Relaxed structures from a DFT study of an O vacancy near the interface of amorphous Al2O3 on ZnO(11-20)

They can include metastable forms and reference structures, such as a clean host or a free molecule. Learned potentials proposed many of the starting structures, and made any amorphous part.

A periodic cell (Al50O138Zn64), relaxed in r2SCAN:
252
Lattice="11.2082 0 0 0 10.4233 0 0 0 24.4161" pbc="T T T"
Zn 7.506 2.558 0.29
O 7.603 4.764 0.46
O 3.896 7.172 0.521
O 7.559 10.096 0.545
O 9.748 1.728 0.605
Zn 3.762 5.18 0.614
Zn 9.576 10.194 0.554
Zn 1.922 7.906 0.719
Zn 1.848 2.623 0.798
O 1.825 4.614 0.752
O 9.466 7.32 0.831
Zn 7.628 7.967 0.773
O 1.961 9.807 0.809
Zn 3.708 0.068 0.92
O 3.759 2.08 0.86
Zn 9.376 5.331 1.083
O 6.755 2.131 2.138
Zn 6.655 5.244 2.121
O 4.766 4.666 2.239
Zn 4.818 7.827 2.227
Zn 6.734 0.14 2.27
Zn 10.367 2.508 2.284
O 6.685 7.224 2.315
O 4.881 9.823 2.314
O 10.37 9.794 2.337
O 1.056 1.97 2.411
Zn 4.88 2.697 2.377
O 10.415 4.509 2.445
O 1.116 7.192 2.434
Zn 10.484 7.847 2.432
Zn 1.029 10.405 2.366
Zn 1.047 5.243 2.472
Zn 7.628 2.649 3.845
O 7.579 4.627 3.811
O 3.936 1.982 3.937
O 9.476 1.974 3.948
Zn 3.907 5.243 3.926
O 3.926 7.22 3.888
Zn 7.617 7.826 3.937
O 7.604 9.816 3.871
Zn 3.915 10.417 3.948
Zn 2.053 2.585 3.993
O 2.055 4.566 3.997
O 9.485 7.17 3.994
Zn 2.058 7.845 4.018
O 2.04 9.817 3.986
Zn 9.477 10.418 3.969
Zn 9.454 5.193 4.05
O 6.731 1.979 5.487
O 4.838 4.582 5.532
Zn 6.709 5.203 5.494
Zn 4.849 7.805 5.543
O 4.853 9.782 5.548
Zn 6.719 10.416 5.534
O 1.113 1.962 5.606
Zn 4.86 2.601 5.565
Zn 10.447 2.57 5.562
O 10.446 4.552 5.605
Zn 1.108 5.186 5.62
O 1.113 7.167 5.617
O 6.716 7.18 5.568
Zn 10.448 7.793 5.601
O 10.434 9.774 5.574
Zn 1.095 10.405 5.604
Zn 7.672 2.56 7.128
O 7.651 4.543 7.099
O 7.656 9.754 7.134
O 3.933 1.946 7.166
O 9.538 1.926 7.192
Zn 2.06 2.568 7.229
O 2.054 4.547 7.22
Zn 3.918 5.179 7.177
Zn 9.524 5.157 7.246
O 9.522 7.138 7.212
O 3.927 7.158 7.165
Zn 2.053 7.778 7.242
Zn 7.655 7.775 7.198
O 2.046 9.757 7.201
Zn 3.914 10.388 7.169
Zn 9.525 10.368 7.234
Zn 6.732 5.151 8.735
O 6.766 1.91 8.761
Zn 10.484 2.513 8.819
Zn 4.901 2.555 8.774
O 4.86 4.536 8.788
O 10.468 4.494 8.838
O 6.741 7.129 8.838
Zn 10.478 7.746 8.822
Zn 4.87 7.766 8.792
O 4.871 9.741 8.757
O 10.462 9.723 8.846
Zn 6.747 10.348 8.787
Zn 1.114 10.372 8.831
O 1.16 1.93 8.864
Zn 1.126 5.129 8.865
O 1.14 7.115 8.867
O 7.682 4.479 10.302
O 9.596 1.82 10.443
O 3.996 1.929 10.387
Zn 7.736 2.497 10.365
Zn 3.929 5.128 10.421
O 3.964 7.11 10.413
O 9.564 7.06 10.418
O 2.054 9.704 10.401
O 7.706 9.675 10.351
Zn 3.906 10.366 10.359
Zn 2.122 2.535 10.494
O 2.056 4.527 10.482
Zn 9.557 5.065 10.505
Zn 2.092 7.738 10.472
Zn 7.698 7.707 10.463
Zn 9.584 10.245 10.562
O 4.936 9.726 11.907
O 6.803 1.826 12.03
Zn 10.642 2.358 12.023
Zn 6.828 5.079 11.986
O 1.316 1.781 12.147
Zn 4.896 2.485 12.063
O 10.537 4.339 12.085
O 4.925 4.507 12.065
Zn 10.47 7.602 12.084
Zn 4.881 7.736 12.053
Zn 6.823 10.216 12.064
Zn 1.168 5.081 12.224
O 1.227 7.142 12.237
O 6.737 7.061 12.225
O 10.537 9.586 12.208
Zn 1.209 10.233 12.154
O 8.023 4.122 13.124
O 9.225 6.498 13.198
O 8.088 9.249 13.165
O 2.68 9.397 13.2
O 9.307 1.53 13.423
O 3.743 1.601 13.372
Al 7.759 2.441 13.427
O 2.494 4.165 13.358
O 3.766 6.773 13.399
Al 4.165 10.315 13.497
Al 4.027 5.015 13.571
Al 7.858 7.555 13.581
Al 2.298 7.748 13.588
Al 9.67 4.815 13.662
Al 2.193 2.406 13.766
Al 9.59 9.94 13.914
O 0.572 2.881 14.36
O 0.208 5.539 14.366
O 5.554 9.982 14.444
O 11.098 0.265 14.616
O 6.79 2.015 14.827
O 9.926 8.337 14.839
Al 10.394 1.955 14.857
O 4.913 4.229 14.86
O 9.522 3.708 15.105
O 1.358 8.121 15.088
Al 11.138 7.073 15.157
Al 1.26 4.344 15.338
O 7.506 7.336 15.331
Al 6.782 0.282 15.394
O 8.542 10.383 15.52
O 2.432 0.357 15.725
O 2.712 5.549 15.724
Al 0.981 9.859 15.728
O 2.515 2.985 15.761
Al 6.158 3.242 15.96
Al 3.769 4.163 16.267
O 6.86 4.877 16.267
O 4.954 7.731 16.334
Al 8.958 7.81 16.288
Al 6.286 6.544 16.431
O 10.126 1.814 16.617
O 10.288 6.659 16.641
Al 9.951 3.566 16.828
Al 3.156 1.51 16.859
O 4.646 2.696 16.938
O 0.355 4.354 16.927
Al 3.423 6.758 16.991
O 6.319 0.104 17.077
Al 9.428 0.19 17.104
O 11.073 9.736 17.221
O 7.258 2.781 17.379
O 4.542 5.392 17.473
Al 5.013 9.144 17.635
O 1.715 6.839 17.738
O 8.689 8.811 17.7
O 3.931 0.093 17.879
Al 7.41 4.612 17.944
Al 0.161 5.945 18.002
O 7.18 6.607 18.005
Al 6.993 1.295 18.248
O 9.181 4.473 18.155
O 2.094 1.598 18.404
O 3.856 7.921 18.419
O 8.648 0.78 18.631
O 2.756 4.142 18.809
Al 7.576 8.091 18.905
Al 11.061 9.041 18.886
Al 4.473 4.493 19.032
Al 1.282 3.062 19.056
O 10.663 7.322 19.128
Al 2.795 0.164 19.198
Al 2.336 7.685 19.162
O 6.13 9.122 19.152
O 10.804 2.494 19.336
O 6.242 4.215 19.279
O 1.598 9.271 19.326
O 0.437 4.812 19.462
Al 9.925 4.103 19.824
O 6.267 1.507 19.948
Al 9.659 1.351 20.066
O 10.357 10.012 20.195
O 8.623 2.866 20.357
Al 5.692 10.277 20.447
O 2.174 6.673 20.505
O 8.11 7.666 20.529
Al 6.945 3.183 20.575
Al 2.215 4.824 20.612
Al 9.736 6.712 20.604
O 3.88 10.318 20.669
O 1.745 3.021 20.829
O 4.105 4.73 20.766
O 10.931 7.445 21.77
O 6.604 9.643 21.829
O 6.771 4.382 21.915
Al 10.825 10.012 21.941
O 1.334 0.185 22.036
O 10.145 1.257 21.966
Al 5.159 5.09 22.1
Al 1.52 7.055 22.144
Al 7.056 7.755 22.102
Al 1.602 1.995 22.187
O 5.379 6.845 22.154
O 1.744 5.239 22.338
Al 3.077 10.111 22.337
O 2.837 8.269 22.571
O 3.236 1.583 22.744
O 8.378 6.719 22.848
Al 8.265 4.876 23.076
O 8.61 3.146 23.156
Al 10.089 2.315 23.382
Al 4.512 7.926 23.403
O 10.136 9.206 23.379
O 0.645 2.844 23.486
O 4.536 4.176 23.512
Al 10.171 7.323 23.5
O 6.047 1.554 23.63
O 4.461 9.803 23.558
Al 6.312 10.154 23.58
Al 4.497 2.399 23.67
Al 0.765 4.982 23.747
O 10.196 5.189 23.677
O 6.337 8.255 23.809
O 0.791 6.921 23.924

A periodic cell (Al50O138Zn64), relaxed in r2SCAN:
252
Lattice="11.2082 0 0 0 10.4233 0 0 0 24.4161" pbc="T T T"
Zn 7.503 2.717 0.266
O 3.952 7.174 0.511
O 9.705 1.734 0.587
Zn 3.843 5.175 0.618
O 7.572 10.056 0.576
Zn 9.568 10.2 0.564
O 7.54 4.607 0.746
Zn 1.882 2.635 0.814
O 1.886 4.629 0.764
O 9.474 7.28 0.798
Zn 1.992 7.922 0.765
Zn 7.638 7.935 0.807
O 2.002 9.825 0.803
Zn 3.75 0.081 0.933
O 3.796 2.09 0.851
Zn 9.303 5.243 0.895
O 6.728 2.084 2.192
Zn 6.741 0.129 2.292
Zn 10.35 2.534 2.256
O 10.408 4.533 2.349
O 4.729 4.661 2.295
Zn 6.636 5.225 2.284
Zn 4.827 7.818 2.255
O 4.884 9.807 2.335
O 10.383 9.771 2.326
O 1.044 1.972 2.397
Zn 4.891 2.696 2.404
O 1.127 7.194 2.43
O 6.687 7.223 2.352
Zn 10.475 7.812 2.403
Zn 1.032 10.406 2.35
Zn 1.036 5.242 2.466
O 3.91 1.976 3.949
O 9.482 1.969 3.928
Zn 7.621 2.629 3.854
O 7.591 4.601 3.932
O 3.913 7.217 3.905
O 7.62 9.8 3.894
Zn 2.031 2.58 3.991
O 2.02 4.56 4.005
Zn 3.868 5.24 3.96
Zn 9.466 5.173 3.982
O 9.494 7.157 3.983
Zn 2.046 7.847 4.026
Zn 7.63 7.817 3.967
O 2.031 9.817 3.982
Zn 3.909 10.415 3.955
Zn 9.489 10.412 3.952
O 6.719 1.964 5.509
Zn 10.433 2.569 5.548
Zn 6.718 10.406 5.539
O 1.098 1.955 5.608
Zn 4.852 2.594 5.566
O 10.431 4.548 5.583
O 4.821 4.575 5.555
Zn 1.086 5.183 5.626
Zn 6.694 5.198 5.558
O 1.106 7.163 5.623
O 6.707 7.176 5.59
Zn 4.843 7.801 5.551
Zn 10.439 7.784 5.591
O 4.849 9.777 5.555
O 10.43 9.765 5.571
Zn 1.088 10.401 5.6
Zn 7.664 2.552 7.134
O 7.648 4.531 7.147
O 7.654 9.747 7.145
O 3.92 1.943 7.173
O 9.532 1.921 7.186
Zn 2.049 2.563 7.223
O 2.038 4.542 7.225
Zn 9.518 5.148 7.226
Zn 3.9 5.175 7.189
O 9.518 7.13 7.21
O 3.916 7.154 7.174
Zn 2.045 7.776 7.243
Zn 7.653 7.772 7.21
O 2.039 9.754 7.201
Zn 3.907 10.386 7.167
Zn 9.522 10.363 7.224
O 6.754 1.903 8.768
Zn 10.476 2.511 8.807
Zn 4.893 2.551 8.771
O 4.849 4.532 8.797
O 10.458 4.491 8.832
Zn 6.72 5.148 8.758
O 6.731 7.126 8.848
Zn 10.471 7.741 8.814
Zn 4.862 7.764 8.791
O 4.864 9.737 8.758
O 10.457 9.718 8.844
Zn 6.74 10.344 8.786
Zn 1.106 10.369 8.825
O 1.15 1.927 8.863
Zn 1.113 5.128 8.865
O 1.132 7.113 8.87
O 7.68 4.474 10.317
O 9.591 1.817 10.438
O 3.985 1.927 10.388
Zn 7.733 2.494 10.357
Zn 3.915 5.127 10.418
O 3.953 7.108 10.414
O 9.562 7.057 10.418
O 2.046 9.702 10.401
O 7.703 9.67 10.352
Zn 3.897 10.366 10.351
Zn 2.114 2.535 10.482
O 2.043 4.526 10.485
Zn 9.554 5.063 10.497
Zn 2.084 7.737 10.468
Zn 7.697 7.704 10.458
Zn 9.58 10.243 10.552
O 4.928 9.726 11.901
O 6.798 1.821 12.023
Zn 10.633 2.358 12.011
Zn 6.823 5.074 11.991
Zn 4.875 7.736 12.045
O 1.307 1.781 12.142
Zn 4.892 2.48 12.055
O 10.528 4.336 12.088
O 4.92 4.503 12.056
Zn 10.466 7.599 12.08
Zn 1.203 10.23 12.147
Zn 6.818 10.213 12.053
Zn 1.158 5.081 12.223
O 1.222 7.142 12.242
O 6.729 7.058 12.221
O 10.531 9.585 12.208
O 8.014 4.12 13.137
O 9.22 6.497 13.197
O 8.082 9.251 13.168
O 2.671 9.4 13.207
O 9.308 1.532 13.421
O 3.736 1.6 13.373
Al 7.756 2.435 13.415
O 2.488 4.161 13.354
O 3.764 6.771 13.395
Al 4.161 10.314 13.488
Al 4.022 5.012 13.553
Al 7.851 7.553 13.567
Al 2.297 7.747 13.587
Al 2.181 2.404 13.741
Al 9.662 4.814 13.663
Al 9.593 9.937 13.906
O 0.574 2.876 14.367
O 0.203 5.533 14.37
O 5.546 9.967 14.437
O 11.097 0.261 14.619
O 6.78 2 14.808
O 4.908 4.222 14.841
O 9.935 8.333 14.837
Al 10.392 1.952 14.859
O 9.521 3.708 15.112
O 1.364 8.115 15.096
Al 11.143 7.068 15.161
Al 1.254 4.337 15.344
O 7.503 7.332 15.317
Al 6.784 0.267 15.372
O 8.547 10.387 15.511
O 2.423 0.363 15.745
O 2.704 5.551 15.717
Al 0.983 9.855 15.727
O 2.507 2.992 15.786
Al 6.156 3.228 15.938
Al 3.774 4.166 16.243
O 6.849 4.869 16.241
O 4.947 7.724 16.317
Al 8.957 7.801 16.269
Al 6.28 6.541 16.408
O 10.133 1.811 16.623
O 10.282 6.653 16.643
Al 9.946 3.562 16.831
Al 3.151 1.52 16.87
O 4.65 2.704 16.936
O 0.347 4.354 16.935
Al 3.409 6.756 16.977
O 6.318 0.089 17.055
Al 9.437 0.179 17.094
O 11.08 9.729 17.226
O 7.283 2.763 17.341
O 4.523 5.387 17.461
Al 5.006 9.143 17.616
O 1.701 6.833 17.745
O 8.684 8.807 17.671
O 3.931 0.095 17.877
Al 7.406 4.604 17.907
Al 0.149 5.936 18.008
O 7.18 6.595 17.982
Al 7.007 1.276 18.213
O 9.169 4.465 18.178
O 2.124 1.627 18.445
O 3.853 7.917 18.398
O 8.658 0.757 18.627
O 2.741 4.191 18.879
Al 7.574 8.088 18.866
Al 11.082 9.039 18.888
Al 4.479 4.498 19.02
Al 1.289 3.084 19.106
O 10.648 7.321 19.136
O 6.129 9.109 19.132
Al 2.81 0.166 19.208
O 6.237 4.184 19.21
Al 2.347 7.673 19.16
O 1.615 9.264 19.331
O 10.824 2.458 19.366
O 0.351 4.817 19.472
Al 9.928 4.036 19.811
O 6.267 1.489 19.903
Al 9.668 1.309 20.078
O 10.378 9.993 20.207
O 8.617 2.824 20.336
Al 5.712 10.264 20.433
Al 6.929 3.146 20.496
O 2.208 6.656 20.503
O 8.132 7.69 20.482
Al 9.765 6.823 20.649
Al 2.329 4.82 20.681
O 3.907 10.319 20.664
O 4.193 4.711 20.779
O 1.751 3.058 20.876
O 6.878 4.399 21.778
O 11.017 7.51 21.764
O 6.642 9.656 21.815
O 1.378 0.198 22.041
O 10.139 1.236 21.976
Al 10.869 10.006 21.958
Al 5.28 5.087 22.099
O 5.441 6.847 22.129
Al 7.099 7.772 22.086
Al 1.654 2.001 22.219
Al 1.603 7.086 22.152
Al 3.134 10.125 22.346
Al 8.672 4.919 22.427
O 1.873 5.272 22.384
O 2.92 8.289 22.546
O 3.304 1.593 22.731
O 8.484 6.747 22.732
O 8.76 3.314 23.135
Al 10.121 2.309 23.387
Al 4.578 7.929 23.398
O 10.179 9.216 23.399
O 0.683 2.816 23.511
O 4.643 4.178 23.506
Al 10.245 7.341 23.515
O 6.131 1.576 23.623
O 10.317 5.297 23.561
O 4.527 9.814 23.571
Al 6.372 10.163 23.587
Al 4.565 2.403 23.676
Al 0.861 5.053 23.771
O 6.409 8.242 23.782
O 0.882 6.975 23.926

A periodic cell (Al50O138Zn64, charge +2), relaxed in r2SCAN:
252
Lattice="11.2082 0 0 0 10.4233 0 0 0 24.4161" pbc="T T T"
Zn 7.564 2.52 0.318
O 7.616 4.736 0.487
O 3.891 7.17 0.538
O 9.65 1.743 0.598
Zn 3.769 5.178 0.648
O 7.541 10.088 0.594
Zn 9.536 10.197 0.628
Zn 1.864 2.632 0.838
O 1.826 4.619 0.783
Zn 1.939 7.92 0.781
O 1.952 9.827 0.772
O 3.77 2.075 0.865
O 9.441 7.314 0.86
Zn 7.611 7.995 0.854
Zn 3.7 0.069 0.965
Zn 9.369 5.344 1.135
O 6.747 2.127 2.144
Zn 6.645 5.225 2.157
Zn 6.706 0.15 2.322
Zn 10.355 2.499 2.289
O 4.763 4.656 2.256
O 6.671 7.2 2.342
Zn 4.812 7.816 2.269
O 4.871 9.807 2.331
O 1.034 1.958 2.407
Zn 4.88 2.692 2.402
O 10.42 4.496 2.445
O 1.109 7.187 2.442
O 10.373 9.792 2.35
Zn 1.033 10.398 2.365
Zn 1.044 5.241 2.518
Zn 10.482 7.849 2.466
O 7.581 4.611 3.814
O 3.92 1.965 3.934
O 9.461 1.959 3.934
Zn 7.619 2.637 3.859
Zn 3.899 5.23 3.949
O 3.91 7.202 3.902
O 7.601 9.795 3.878
Zn 2.041 2.569 3.995
O 2.054 4.546 4.009
O 9.476 7.151 3.994
Zn 2.052 7.835 4.042
Zn 7.612 7.811 3.965
O 2.032 9.802 3.971
Zn 3.902 10.406 3.973
Zn 9.466 10.409 3.987
Zn 9.448 5.177 4.065
O 6.712 1.958 5.475
Zn 10.435 2.555 5.548
O 4.834 4.561 5.536
Zn 6.698 5.188 5.497
Zn 6.707 10.4 5.54
O 1.093 1.938 5.584
Zn 4.847 2.585 5.566
O 10.444 4.532 5.599
Zn 1.099 5.172 5.629
O 1.1 7.148 5.615
O 6.702 7.159 5.571
Zn 4.841 7.79 5.555
Zn 10.44 7.776 5.605
O 4.846 9.763 5.553
O 10.429 9.752 5.565
Zn 1.085 10.387 5.595
Zn 7.652 2.545 7.114
O 7.644 4.523 7.089
O 7.649 9.735 7.127
O 3.913 1.929 7.155
O 9.512 1.907 7.158
Zn 2.047 2.556 7.191
O 2.049 4.529 7.215
Zn 9.509 5.142 7.231
Zn 3.909 5.166 7.176
O 3.915 7.141 7.166
O 9.509 7.118 7.201
Zn 2.048 7.764 7.235
Zn 7.646 7.762 7.194
O 2.041 9.738 7.181
Zn 3.904 10.373 7.17
Zn 9.513 10.354 7.216
O 6.737 1.896 8.736
Zn 6.714 5.143 8.71
O 1.128 1.912 8.808
Zn 4.882 2.549 8.752
Zn 10.46 2.506 8.767
O 4.848 4.526 8.785
O 10.464 4.481 8.814
Zn 1.115 5.13 8.844
O 6.726 7.116 8.823
Zn 10.474 7.737 8.794
Zn 4.861 7.758 8.783
O 4.859 9.731 8.757
O 10.458 9.71 8.819
Zn 6.73 10.338 8.765
Zn 1.107 10.356 8.802
O 1.132 7.11 8.858
Zn 7.69 2.507 10.329
O 7.672 4.483 10.276
O 7.685 9.661 10.332
O 9.537 1.808 10.373
O 3.977 1.931 10.373
Zn 2.116 2.56 10.369
Zn 3.928 5.132 10.413
O 3.964 7.111 10.411
O 9.56 7.061 10.395
Zn 2.098 7.732 10.444
Zn 7.691 7.697 10.427
O 2.058 9.697 10.373
Zn 3.908 10.368 10.353
O 2.05 4.538 10.463
Zn 9.544 5.073 10.454
Zn 9.556 10.238 10.501
Zn 10.562 2.371 11.91
Zn 6.814 5.09 11.949
O 4.916 9.74 11.927
O 1.234 1.792 12.006
O 6.789 1.829 12.017
Zn 4.891 2.499 12.034
O 10.545 4.342 12.041
Zn 10.482 7.614 12.038
Zn 4.882 7.747 12.038
Zn 6.809 10.224 12.021
O 4.923 4.516 12.062
Zn 1.198 10.216 12.085
Zn 1.168 5.118 12.196
O 6.737 7.074 12.207
O 1.231 7.161 12.232
O 10.523 9.603 12.155
O 8.016 4.128 13.077
O 9.23 6.519 13.156
O 8.069 9.29 13.169
O 2.636 9.43 13.218
O 3.681 1.616 13.325
O 2.501 4.165 13.308
O 9.322 1.526 13.397
Al 7.768 2.445 13.393
O 3.778 6.785 13.393
Al 2.116 2.429 13.463
Al 7.868 7.578 13.531
Al 4.135 10.336 13.506
Al 9.668 4.842 13.576
Al 4.022 5.02 13.571
Al 2.311 7.758 13.58
Al 9.627 9.958 13.831
O 0.679 2.851 14.4
O 0.225 5.522 14.361
O 5.497 9.999 14.493
O 11.127 0.288 14.567
O 10.004 8.361 14.739
O 6.852 1.982 14.823
Al 10.441 1.968 14.802
O 4.879 4.158 14.841
O 9.545 3.714 14.978
Al 11.16 7.066 15.129
O 1.39 8.115 15.104
O 7.564 7.383 15.306
Al 6.802 0.243 15.374
Al 1.275 4.328 15.4
O 8.571 10.284 15.542
Al 1.034 9.877 15.641
O 2.748 5.56 15.678
O 2.469 0.358 15.792
Al 6.139 3.198 15.915
O 2.404 3.073 16.151
O 6.814 4.865 16.232
Al 9.011 7.994 16.199
Al 3.777 4.145 16.277
O 4.989 7.682 16.343
Al 6.374 6.574 16.369
O 10.053 1.882 16.562
O 10.28 6.764 16.631
Al 9.868 3.652 16.683
Al 3.165 1.534 16.901
O 4.68 2.651 16.911
O 0.24 4.441 16.925
Al 3.432 6.727 16.979
O 6.386 0.061 17.079
Al 9.431 0.263 17.09
O 11.091 9.845 17.162
O 7.234 2.765 17.378
O 4.45 5.317 17.54
Al 5.032 9.121 17.618
O 8.685 8.804 17.724
O 1.722 6.799 17.761
O 4.014 0.098 17.897
Al 7.294 4.588 17.924
Al 0.113 5.992 17.993
O 7.119 6.554 18.025
O 9.077 4.443 18.093
Al 6.989 1.275 18.246
O 3.863 7.904 18.41
O 2.216 1.575 18.551
O 8.68 0.78 18.683
Al 7.531 8.059 18.848
Al 0.038 9.161 18.754
O 2.638 4.214 18.997
Al 4.415 4.484 19.099
O 10.773 7.481 19.062
Al 2.936 0.127 19.242
Al 1.354 2.972 19.165
Al 2.36 7.638 19.176
O 6.13 9.104 19.166
O 10.875 2.296 19.309
O 6.199 4.172 19.309
O 1.692 9.282 19.335
Al 9.961 3.82 19.493
O 0.11 4.891 19.528
O 6.355 1.488 19.991
Al 9.632 1.293 20.141
O 10.331 9.728 20.283
O 8.69 2.943 20.357
O 2.143 6.652 20.541
O 8.143 7.743 20.496
Al 9.892 7.847 20.509
Al 5.759 10.253 20.483
Al 6.967 3.184 20.6
O 3.959 10.301 20.722
O 4.125 4.704 20.848
Al 2.27 4.82 20.753
O 1.638 3.069 20.939
O 11.007 7.617 21.821
O 10.114 1.179 21.941
O 6.821 4.414 21.913
O 6.667 9.625 21.866
O 1.367 0.191 22.071
Al 10.903 9.977 22.072
Al 5.202 5.094 22.153
O 5.397 6.851 22.168
Al 1.571 7.088 22.201
Al 7.053 7.753 22.162
Al 1.639 1.995 22.268
O 1.785 5.271 22.433
Al 3.132 10.122 22.379
O 2.879 8.285 22.581
O 3.289 1.598 22.735
O 8.39 6.707 22.822
O 8.66 3.179 23.096
Al 8.241 4.886 23.168
Al 10.085 2.286 23.38
Al 4.532 7.93 23.445
O 10.092 9.213 23.445
O 0.629 2.768 23.535
O 6.097 1.559 23.623
O 4.59 4.178 23.553
Al 10.153 7.309 23.557
O 4.496 9.809 23.593
Al 6.334 10.154 23.619
Al 4.543 2.399 23.701
O 10.205 5.243 23.679
Al 0.77 5.058 23.823
O 6.354 8.24 23.842
O 0.79 6.962 23.95
